Relaxed structures from a DFT study of these cases:
- C on O's site with added H near the interface of amorphous HfO2 on amorphous InGaZnO4
- C on O's site near the interface of amorphous HfO2 on amorphous InGaZnO4

They can include metastable forms and reference structures, such as a clean host or a free molecule. Learned potentials proposed many of the starting structures, and made any amorphous part.

A periodic cell (CGa20HHf40In20O159Zn20, charge +4, net moment 1 μB), relaxed in r2SCAN:
261
Lattice="11 0 0 0 11 0 0 0 26.3517" pbc="T T T"
O 7.854 1.072 0.047
O 6.024 8.44 0.095
In 1.71 9.385 0.189
O 5.177 0.109 0.469
O 4.38 5.739 0.47
Ga 0.903 4.436 0.651
O 3.39 8.292 0.743
In 9.505 2.23 0.825
Zn 5.248 2.047 0.935
O 10.422 5.715 0.905
O 0.16 8.084 1.102
O 7.642 9.809 1.546
O 7.19 5.551 1.646
Zn 6.996 7.646 1.611
In 4.794 9.638 1.846
O 0.751 10.368 1.845
In 1.9 1.094 1.916
O 1.913 5.519 1.859
In 9.706 9.67 1.864
Zn 7.273 0.657 2.028
O 0.852 2.959 1.97
O 3.69 2.184 2.16
Ga 9.001 5.601 2.204
O 6.607 2.504 2.326
Ga 0.607 6.818 2.387
In 3.595 6.756 2.404
O 8.788 7.531 2.373
O 9.228 3.748 2.53
Zn 6.093 4.3 2.629
O 9.243 0.975 2.676
Zn 2.895 3.838 2.707
O 5.373 7.837 2.833
O 3.189 10.477 2.958
O 1.879 7.865 3.207
O 4.482 4.907 3.382
O 5.881 10.944 3.371
O 10.453 5.99 3.634
Ga 1.499 9.659 3.577
Zn 4.295 1.051 3.674
Zn 8.131 2.565 3.741
In 0.064 3.907 3.726
O 10.369 9.424 3.991
O 1.215 0.68 4.101
O 1.971 4.059 4.423
In 9.152 7.673 4.511
In 10.211 0.534 4.664
O 7.631 6.052 4.66
In 5.825 7.237 4.802
Ga 6.885 10.418 4.785
O 3.706 6.817 4.888
O 7.319 8.696 5.009
O 9.959 2.845 5.128
O 6.854 3.148 5.126
O 8.229 0.615 5.314
O 3.762 1.844 5.378
In 3.62 4.752 5.422
O 1.916 9.384 5.518
Ga 7.202 4.749 5.858
In 2.191 0.556 5.99
Zn 5.463 2.132 6.107
Ga 2.999 7.978 6.083
O 5.952 0.069 6.272
H 1.614 2.916 6.378
O 5.549 5.43 6.382
O 9.858 7.602 6.518
O 0.202 0.403 6.663
O 4.787 8.339 6.727
Ga 9.929 3.436 6.842
Zn 0.443 8.688 6.818
Ga 7.707 0.881 7.118
O 2.751 4.297 7.349
O 8.563 4.797 7.274
C 1.691 3.371 7.371
O 1.897 7.398 7.417
Ga 4.938 10.047 7.418
O 0.471 4.182 7.527
O 3.21 10.655 7.653
O 9.119 2.136 7.848
O 6.453 2.161 7.784
Ga 9.031 6.613 7.791
Zn 5.486 6.782 7.786
O 8.539 10.503 8.033
Zn 1.563 5.755 8.295
O 7.381 7.18 8.475
In 10.378 0.403 8.552
O 0.553 9.46 8.729
O 5.834 10.344 8.947
Zn 1.938 2.298 9.057
In 7.72 3.333 9.081
O 10.29 6.602 9.236
Ga 2.358 9.959 9.168
O 4.553 6.264 9.342
In 7.561 9.163 9.254
Zn 5.449 1.285 9.416
O 3.942 2.656 9.513
Ga 4.227 4.442 9.898
O 3.593 8.862 9.988
O 1.933 0.472 10.074
O 2.32 5.419 10.121
Ga 10.888 8.307 10.051
O 6.187 4.436 10.226
O 7.048 1.873 10.421
O 10.004 0.921 10.484
O 9.119 3.889 10.52
Ga 3.108 7.129 10.598
O 9.261 8.979 10.571
Ga 9.69 5.615 10.746
In 6.337 6.535 10.76
O 1.401 2.729 10.928
O 6.428 8.649 10.956
O 1.354 7.894 11.071
O 4.866 0.511 11.163
Ga 4.87 9.69 11.172
In 8.239 0.565 11.446
In 3.285 1.754 11.483
Zn 0.599 0.56 11.581
O 8.273 6.423 11.552
Ga 1.688 4.375 11.667
O 3.664 4.009 11.836
Zn 6.66 3.231 11.883
O 0.003 5.158 11.925
O 4.481 6.728 11.881
In 9.804 3.169 12.45
O 0.186 9.877 12.548
In 8.702 8.402 12.594
O 7.91 2.102 12.948
O 4.322 9.366 12.897
Ga 4.409 5.266 12.97
Ga 1.062 8.285 12.994
O 7.877 10.374 13.032
O 10.805 1.547 13.186
O 6.141 4.542 13.197
O 2.608 0.963 13.268
O 2.055 6.662 13.427
O 10.43 7.419 13.415
O 1.369 3.898 13.556
O 7.261 7.533 13.745
Zn 7.801 5.72 13.789
Zn 5.662 8.416 13.804
O 9.435 4.54 13.987
Zn 10.353 10.707 14.019
Hf 0.276 5.664 14.158
Zn 3.283 10.315 14.183
Hf 1.462 2.097 14.486
Hf 7.382 0.904 14.679
O 1.866 8.841 14.713
O 4.229 5.479 14.772
O 5.629 2.219 15.108
Hf 3.033 7.165 15.302
O 8.966 10.848 15.356
O 0.649 0.296 15.514
Hf 5.654 4.192 15.455
O 4.773 8.198 15.509
O 8.412 2.308 15.747
O 7.366 5.095 15.664
O 6.04 10.766 15.733
O 1.665 5.668 15.821
O 2.892 2.595 15.854
O 0.087 2.797 15.889
O 10.212 5.947 15.917
O 3.239 10.742 16.067
Hf 9.198 4.219 16.227
Hf 4.506 1.188 16.56
Hf 9.98 1.152 16.568
Hf 1.293 9.703 16.719
O 7.556 7.774 16.922
Hf 6.011 9.06 17.008
O 10.807 8.212 17.108
O 2.415 7.84 17.151
O 5.399 4.355 17.389
Hf 1.766 3.306 17.501
Hf 0.603 6.374 17.45
O 10.887 4.284 17.692
O 10.351 10.551 17.782
O 5.889 1.504 18.017
O 8.32 4.587 18.001
O 5.176 7.478 18.088
Hf 9.022 8.656 18.122
Hf 6.789 6.084 18.185
O 9.316 1.926 18.31
O 3.474 2.248 18.268
O 7.548 10.055 18.279
O 2.135 10.21 18.396
O 4.901 10.055 18.498
O 1.007 1.877 18.61
O 2.118 5.11 18.555
Hf 3.538 8.497 19.036
Hf 5.228 3.22 19.155
Hf 9.81 3.724 19.332
O 10.598 6.138 19.336
O 8.143 7.157 19.276
Hf 9.844 0.375 19.647
Hf 6.295 0.25 19.676
Hf 2.587 0.8 19.673
O 1.69 7.74 19.707
O 5.911 5.258 19.795
O 10.007 9.034 19.923
O 6.85 2.508 20.168
O 4.578 1.279 20.37
Hf 1.388 5.736 20.37
O 8.688 4.753 20.621
O 3.01 9.912 20.626
O 8.143 0.048 20.671
O 0.603 0.162 20.658
O 0.43 4.007 20.717
O 4.282 7.617 20.72
O 9.762 2.124 20.759
O 4.145 3.846 20.764
Hf 9.269 6.674 20.962
Hf 0.831 9.096 21.033
O 2.29 2.003 21.336
O 5.987 9.972 21.442
Hf 4.665 5.726 21.571
Hf 7.427 3.615 21.728
O 0.167 7.045 21.759
Hf 0.418 2.224 21.871
O 7.9 7.854 21.879
O 2.543 5.934 21.994
Hf 4.114 2.324 22.277
Hf 4.188 9.246 22.262
Hf 7.903 9.829 22.328
O 6.474 5.274 22.392
O 10.065 9.602 22.54
O 2.098 8.682 22.613
O 4.008 0.239 22.841
O 6.129 2.424 22.868
O 8.944 5.748 22.928
O 8.667 2.973 23.188
O 4.139 4.297 23.16
O 5.094 7.443 23.189
Hf 1.528 6.964 23.448
O 0.648 0.839 23.473
O 0.407 3.417 23.51
Hf 7.23 6.832 23.577
O 8.507 0.216 23.925
O 7.269 8.852 24.088
O 3.269 2.171 24.283
Hf 9.731 4.412 24.272
Hf 10.371 10.473 24.336
Hf 7.302 2.004 24.532
O 6.104 0.324 24.561
O 0.062 6.06 24.603
O 3.876 9.318 24.568
O 2.929 6.34 24.745
Hf 4.113 0.297 24.863
O 0.588 8.677 24.863
Hf 1.206 2.099 25.021
O 5.757 5.825 25.022
Hf 4.033 4.304 25.09
O 8.391 6.462 25.338
Hf 4.494 7.499 25.33
O 8.291 3.602 25.586
O 5.587 3.056 25.673
Hf 10.129 7.354 25.836
Hf 7.243 10.053 25.78
O 10.762 0.875 25.914
O 10.768 3.425 25.917
O 9.278 9.332 25.874
O 2.299 3.723 26.005
O 2.372 0.45 26.128
Zn 7.062 4.954 26.166

A periodic cell (CGa20HHf40In20O159Zn20, net moment 1 μB), relaxed in r2SCAN:
261
Lattice="11 0 0 0 11 0 0 0 26.3517" pbc="T T T"
O 7.867 1.04 0.008
O 6.081 8.414 0.095
In 1.738 9.369 0.212
O 4.386 5.776 0.433
O 5.171 0.103 0.464
Ga 0.919 4.387 0.723
O 3.457 8.341 0.698
In 9.427 2.246 0.845
O 10.442 5.687 0.889
Zn 5.276 2.047 1.015
O 0.218 8.057 1.095
O 7.631 9.831 1.546
Zn 7.01 7.575 1.614
O 7.215 5.485 1.721
In 9.718 9.655 1.833
O 0.787 10.362 1.843
In 4.809 9.661 1.89
In 1.972 1.069 1.983
O 1.881 5.46 1.957
Zn 7.288 0.639 2.105
O 0.992 2.952 2.06
O 6.792 2.506 2.178
Ga 9.035 5.579 2.222
In 3.671 6.666 2.229
O 3.775 2.143 2.315
O 8.837 7.529 2.283
Ga 0.657 6.827 2.42
O 9.356 3.728 2.544
O 9.291 0.904 2.62
Zn 2.936 3.804 2.819
O 5.393 7.837 2.79
Zn 6.263 4.205 2.961
O 3.212 10.495 3.006
O 1.969 7.879 3.13
O 4.519 4.904 3.362
O 5.848 10.971 3.419
O 10.493 5.997 3.639
Ga 1.549 9.639 3.582
Zn 8.269 2.561 3.822
In 0.165 3.928 3.803
Zn 4.295 1.05 3.93
O 10.375 9.375 3.923
O 1.184 0.633 4.135
In 9.179 7.689 4.507
In 10.153 0.455 4.604
O 2.064 4.036 4.601
O 7.736 6.132 4.564
O 6.869 3.445 4.801
O 3.723 6.892 4.85
In 5.864 7.296 4.76
Ga 6.828 10.459 4.854
O 7.351 8.753 4.954
O 10.063 2.746 5.102
O 8.148 0.737 5.243
In 3.771 4.88 5.407
O 1.948 9.361 5.493
O 3.698 1.649 5.655
Ga 7.309 4.851 5.823
In 2 0.483 6.096
Ga 2.997 7.97 6.104
O 5.671 5.651 6.246
O 5.972 0.011 6.393
O 9.885 7.615 6.519
O 10.937 10.843 6.563
O 4.753 8.421 6.712
Zn 0.407 8.785 6.817
H 1.861 2.769 6.869
Ga 10.471 3.099 6.886
Ga 7.512 1.046 7.034
Zn 4.429 2.499 7.185
O 0.013 4.849 7.31
O 8.304 4.918 7.393
O 1.884 7.316 7.397
C 1.12 2.259 7.505
O 3.483 4.349 7.478
Ga 4.864 10.082 7.491
Ga 9.714 6.151 7.579
O 9.038 2.19 7.724
O 6.295 2.329 7.73
Zn 5.527 6.895 7.729
O 3.111 10.608 7.74
Zn 1.763 5.455 7.966
O 8.299 10.674 8.102
In 10.224 0.413 8.44
O 7.157 7.238 8.704
O 0.547 9.496 8.817
In 7.717 3.477 8.914
O 5.667 10.338 9.112
Zn 1.882 1.997 9.242
O 4.476 6.362 9.246
O 10.198 6.663 9.343
In 7.519 9.165 9.25
Ga 2.337 9.887 9.272
O 3.923 2.546 9.387
Ga 4.161 4.468 9.363
Zn 5.536 1.288 9.526
O 2.366 5.277 10.032
O 3.617 8.813 10.013
O 6.046 4.425 10.068
Ga 10.85 8.305 10.067
O 7.191 1.915 10.285
O 2.175 0.328 10.366
O 10.1 0.93 10.419
Ga 3.109 7.057 10.508
O 8.974 3.933 10.578
In 6.3 6.563 10.573
O 9.238 9.052 10.593
Ga 9.615 5.644 10.779
O 1.405 2.621 11.017
O 1.356 7.842 11.049
O 6.474 8.722 11.11
Ga 4.891 9.771 11.105
O 5.073 0.611 11.374
In 8.31 0.587 11.369
Zn 0.634 0.543 11.599
In 3.399 1.755 11.608
Ga 1.705 4.32 11.623
O 8.17 6.396 11.62
Zn 6.75 3.288 11.717
O 10.998 5.113 11.876
O 4.495 6.68 11.852
O 3.563 3.877 11.99
In 9.817 3.173 12.436
In 8.571 8.403 12.547
O 0.232 9.887 12.57
O 4.208 9.352 12.79
O 7.911 2.114 12.892
Ga 4.457 5.173 12.877
Ga 1.042 8.274 12.954
O 8.084 10.457 13.043
O 6.182 4.49 13.146
O 10.768 1.525 13.202
O 10.381 7.405 13.321
O 2.645 0.959 13.36
O 2.003 6.654 13.432
Zn 5.521 8.23 13.508
O 1.26 3.885 13.566
Zn 7.762 5.746 13.702
O 7.211 7.58 13.843
O 9.401 4.551 13.97
Zn 10.26 10.679 13.98
Hf 0.232 5.663 14.116
Zn 3.28 10.263 14.175
Hf 1.428 2.088 14.472
Hf 7.416 0.942 14.644
O 4.234 5.468 14.696
O 1.831 8.818 14.727
O 5.649 2.237 15.079
Hf 2.973 7.105 15.263
O 4.701 8.173 15.33
Hf 5.665 4.214 15.408
O 8.962 10.861 15.414
O 0.662 0.291 15.516
O 7.35 5.164 15.646
O 8.426 2.336 15.724
O 6.077 10.803 15.716
O 2.876 2.589 15.844
O 1.644 5.618 15.826
O 0.087 2.788 15.911
O 10.2 5.988 15.887
O 3.345 10.693 16.069
Hf 9.183 4.249 16.199
Hf 4.511 1.238 16.53
Hf 10.005 1.149 16.585
Hf 1.298 9.713 16.722
Hf 5.825 9.019 16.784
O 7.503 8.032 16.929
O 2.384 7.831 17.128
O 10.787 8.243 17.124
O 5.38 4.287 17.339
Hf 0.585 6.396 17.441
Hf 1.763 3.349 17.473
O 10.875 4.325 17.65
O 10.478 10.593 17.825
O 5.079 7.398 17.924
O 5.843 1.468 18.028
O 8.301 4.619 17.959
Hf 9.03 8.751 18.14
Hf 6.741 6.104 18.168
O 9.328 1.981 18.303
O 3.462 2.276 18.26
O 2.237 10.253 18.352
O 5.091 9.923 18.515
O 7.949 10.399 18.549
O 1.017 1.965 18.629
O 2.103 5.14 18.55
Hf 3.537 8.496 19.023
Hf 5.205 3.212 19.155
O 8.113 7.183 19.205
Hf 9.824 3.783 19.315
O 10.583 6.125 19.314
Hf 9.668 0.419 19.646
Hf 6.304 0.253 19.745
Hf 2.548 0.838 19.682
O 5.842 5.287 19.712
O 1.661 7.773 19.687
O 9.971 8.94 19.971
O 6.837 2.506 20.153
O 4.55 1.278 20.364
Hf 1.384 5.771 20.376
O 8.633 4.783 20.549
O 0.514 0.171 20.607
O 3 9.929 20.609
O 0.423 4.037 20.723
O 4.261 7.595 20.664
O 9.694 2.203 20.77
O 4.152 3.838 20.788
O 8.1 0.178 20.908
Hf 9.258 6.698 20.923
Hf 0.785 9.127 21.043
O 2.258 2.005 21.369
O 5.979 9.929 21.433
Hf 4.67 5.724 21.601
Hf 7.512 3.55 21.734
O 0.163 7.031 21.746
Hf 0.377 2.247 21.888
O 7.897 7.832 21.852
O 2.545 5.936 21.989
Hf 4.108 2.337 22.32
O 6.514 5.217 22.291
Hf 4.179 9.233 22.262
Hf 7.898 9.787 22.383
O 2.082 8.696 22.594
O 10.076 9.566 22.554
O 4.024 0.228 22.832
O 6.14 2.419 22.855
O 8.966 5.673 22.873
O 5.096 7.404 23.103
O 4.153 4.301 23.213
O 8.676 2.943 23.271
O 0.619 0.833 23.457
O 0.378 3.411 23.536
Hf 1.537 6.977 23.457
Hf 7.249 6.742 23.57
O 8.506 0.146 23.964
O 7.269 8.778 24.108
O 3.238 2.119 24.272
Hf 9.69 4.449 24.359
Hf 10.378 10.454 24.363
O 3.936 9.284 24.521
O 6.104 0.311 24.553
Hf 7.277 2.009 24.575
O 0.094 6.05 24.598
O 2.96 6.367 24.7
Hf 4.112 0.262 24.869
O 5.9 5.841 24.893
O 0.608 8.665 24.869
Hf 1.197 2.082 25.028
Hf 4.029 4.388 25.181
O 8.495 6.352 25.277
Hf 4.591 7.447 25.346
O 8.25 3.606 25.649
O 5.565 3.064 25.706
Hf 7.251 10.041 25.792
O 10.759 0.846 25.903
Hf 10.157 7.32 25.861
O 9.289 9.291 25.896
O 10.768 3.387 25.972
O 2.29 3.715 26.001
O 2.384 0.443 26.138
Zn 6.882 4.875 26.279

A periodic cell (CGa20HHf40In20O159Zn20, net moment 1 μB), relaxed in r2SCAN:
261
Lattice="11 0 0 0 11 0 0 0 26.3517" pbc="T T T"
O 7.858 1.075 0.049
O 6.044 8.415 0.115
In 1.71 9.331 0.231
O 5.18 0.088 0.445
O 4.371 5.732 0.422
Ga 0.847 4.383 0.677
O 3.429 8.29 0.661
O 10.348 5.625 0.841
In 9.515 2.189 0.875
Zn 5.255 2.031 0.961
O 0.18 7.986 1.116
O 7.627 9.812 1.528
Zn 6.953 7.524 1.614
O 7.162 5.455 1.686
In 4.829 9.59 1.823
O 0.731 10.314 1.837
In 1.864 1.059 1.898
O 1.822 5.426 1.932
In 9.687 9.583 1.864
O 0.761 2.882 1.952
Zn 7.283 0.626 2.09
O 3.646 2.175 2.114
Ga 8.986 5.548 2.189
In 3.631 6.635 2.189
O 8.76 7.481 2.316
O 6.599 2.429 2.356
Ga 0.642 6.813 2.478
O 9.208 3.697 2.571
O 9.257 0.894 2.655
Zn 2.901 3.798 2.767
O 5.341 7.777 2.807
O 3.199 10.486 2.831
Zn 6.193 4.217 2.892
O 1.975 7.872 3.121
O 4.478 4.888 3.379
O 5.846 10.873 3.386
Zn 4.272 1.018 3.639
O 10.438 5.958 3.621
Ga 1.609 9.659 3.585
In 0.061 3.863 3.755
Zn 8.199 2.498 3.875
O 10.309 9.315 3.93
O 1.209 0.625 4.084
O 1.965 3.998 4.479
In 9.097 7.627 4.524
In 10.18 0.402 4.615
O 7.614 6.03 4.585
In 5.753 7.225 4.799
Ga 6.818 10.397 4.841
O 3.629 6.828 4.925
O 6.775 3.289 5.004
O 7.271 8.673 4.995
O 10.027 2.709 5.118
O 8.146 0.667 5.252
O 3.805 1.846 5.3
In 3.635 4.787 5.396
O 2.038 9.461 5.451
Ga 7.215 4.815 5.904
In 2.094 0.703 6.066
Zn 5.468 2.162 6.052
Ga 2.959 8.015 6.12
O 5.536 5.528 6.305
O 5.948 0.049 6.35
O 9.856 7.574 6.503
O 10.858 10.753 6.528
O 4.757 8.369 6.725
Zn 0.351 8.845 6.795
Ga 10.608 3.055 6.881
Ga 7.723 0.956 7.104
O 10.977 4.832 7.343
H 2.647 3.523 7.377
O 3.076 4.401 7.421
O 8.228 4.938 7.442
O 1.81 7.444 7.425
C 1.112 2.002 7.499
Ga 4.889 10.049 7.481
Ga 9.676 6.127 7.579
O 6.423 2.222 7.719
O 9.118 2.192 7.732
O 3.162 10.605 7.697
Zn 5.444 6.81 7.776
Zn 1.619 5.633 8.112
O 8.436 10.628 8.175
In 10.388 0.474 8.472
O 7.09 7.23 8.708
In 7.774 3.439 8.931
O 0.56 9.54 8.851
O 5.729 10.342 9.069
Zn 1.898 2.024 9.242
Ga 2.369 9.914 9.227
O 4.432 6.233 9.307
O 10.222 6.675 9.338
In 7.546 9.139 9.255
Zn 5.499 1.337 9.411
O 3.888 2.584 9.512
Ga 4.165 4.405 9.776
O 3.646 8.802 9.964
O 2.257 5.359 10.097
Ga 10.865 8.335 10.075
O 6.115 4.422 10.171
O 7.164 1.916 10.277
O 2.196 0.314 10.384
O 10.063 0.953 10.48
O 9.041 3.935 10.548
Ga 3.093 7.09 10.549
In 6.324 6.568 10.599
O 9.243 9.027 10.626
Ga 9.636 5.655 10.78
O 1.424 2.628 11.051
O 1.362 7.888 11.077
O 6.483 8.73 11.113
Ga 4.902 9.782 11.072
O 5.102 0.611 11.307
In 8.247 0.556 11.346
Zn 0.628 0.559 11.584
In 3.417 1.736 11.582
Ga 1.679 4.339 11.639
O 8.193 6.393 11.636
Zn 6.731 3.266 11.745
O 3.657 3.987 11.812
O 10.978 5.12 11.923
O 4.515 6.73 11.879
In 9.794 3.148 12.407
In 8.59 8.409 12.58
O 0.25 9.921 12.59
O 4.206 9.381 12.763
O 7.904 2.109 12.888
Ga 4.467 5.218 12.899
Ga 1.052 8.306 12.973
O 8.081 10.463 13.059
O 10.811 1.569 13.231
O 6.172 4.493 13.18
O 2.736 1.017 13.39
O 2.013 6.682 13.44
O 10.399 7.428 13.353
Zn 5.518 8.244 13.471
O 1.388 3.936 13.557
Zn 7.773 5.742 13.701
O 7.202 7.574 13.836
O 9.42 4.535 13.974
Zn 10.287 10.72 13.985
Hf 0.237 5.675 14.114
Zn 3.309 10.28 14.175
Hf 1.469 2.128 14.458
Hf 7.441 0.939 14.65
O 4.213 5.456 14.708
O 1.845 8.842 14.739
O 5.675 2.241 15.085
Hf 2.975 7.117 15.268
O 4.706 8.176 15.303
Hf 5.667 4.215 15.407
O 9 10.876 15.42
O 0.706 0.318 15.527
O 7.353 5.17 15.643
O 8.461 2.343 15.717
O 6.102 10.808 15.718
O 1.641 5.631 15.828
O 2.91 2.611 15.855
O 0.132 2.818 15.903
O 10.197 6.002 15.883
O 3.385 10.687 16.075
Hf 9.186 4.261 16.191
Hf 4.522 1.25 16.53
Hf 10.046 1.174 16.584
Hf 1.298 9.723 16.719
Hf 5.814 9.027 16.768
O 7.499 8.055 16.921
O 2.384 7.841 17.13
O 10.786 8.255 17.119
O 5.388 4.292 17.343
Hf 0.58 6.406 17.436
Hf 1.769 3.361 17.468
O 10.873 4.335 17.647
O 10.478 10.603 17.825
O 5.068 7.398 17.905
O 5.845 1.468 18.032
O 8.296 4.63 17.952
Hf 9.027 8.764 18.132
Hf 6.731 6.11 18.161
O 9.331 1.994 18.293
O 3.465 2.284 18.268
O 2.244 10.26 18.347
O 2.101 5.153 18.547
O 5.098 9.917 18.52
O 1.019 1.959 18.605
O 7.954 10.413 18.561
Hf 3.532 8.5 19.011
Hf 5.206 3.217 19.153
O 8.102 7.196 19.195
Hf 9.812 3.799 19.304
O 10.575 6.132 19.308
Hf 9.652 0.434 19.638
Hf 6.299 0.25 19.747
Hf 2.546 0.844 19.674
O 5.831 5.298 19.707
O 1.653 7.781 19.683
O 9.967 8.928 19.97
O 6.837 2.511 20.152
O 4.55 1.277 20.366
Hf 1.374 5.776 20.368
O 8.619 4.799 20.535
O 0.498 0.177 20.599
O 2.985 9.933 20.607
O 0.42 4.036 20.703
O 4.252 7.6 20.651
O 9.676 2.218 20.756
O 4.149 3.835 20.782
O 8.095 0.182 20.922
Hf 9.249 6.715 20.909
Hf 0.78 9.131 21.034
O 2.254 2.004 21.366
O 5.97 9.931 21.437
Hf 4.663 5.726 21.588
Hf 7.52 3.552 21.726
O 0.154 7.033 21.742
Hf 0.366 2.248 21.867
O 7.889 7.846 21.852
O 2.538 5.939 21.979
Hf 4.169 9.232 22.249
Hf 4.109 2.339 22.313
O 6.504 5.213 22.282
Hf 7.883 9.794 22.396
O 2.068 8.698 22.595
O 10.057 9.563 22.564
O 4.011 0.232 22.829
O 6.144 2.429 22.857
O 8.952 5.669 22.852
O 5.077 7.393 23.079
O 8.694 2.917 23.249
O 4.139 4.299 23.201
O 0.595 0.828 23.442
Hf 1.523 6.972 23.446
O 0.392 3.414 23.503
Hf 7.237 6.74 23.55
O 8.5 0.136 24.003
O 7.228 8.779 24.113
O 3.246 2.129 24.284
Hf 9.674 4.441 24.336
Hf 10.38 10.435 24.368
O 3.953 9.274 24.496
O 6.104 0.325 24.551
Hf 7.29 2.013 24.568
O 0.085 6.036 24.589
O 2.946 6.354 24.691
Hf 4.105 0.249 24.858
O 5.881 5.852 24.874
O 0.599 8.645 24.876
Hf 1.187 2.078 24.992
Hf 3.991 4.367 25.166
O 8.47 6.37 25.248
Hf 4.577 7.433 25.31
O 8.222 3.627 25.603
O 5.563 3.08 25.7
Hf 10.137 7.299 25.848
Hf 7.247 10.045 25.789
O 10.773 0.828 25.911
O 10.727 3.36 25.901
O 9.281 9.272 25.891
O 2.242 3.718 25.985
O 2.36 0.393 26.094
Zn 6.842 4.854 26.236
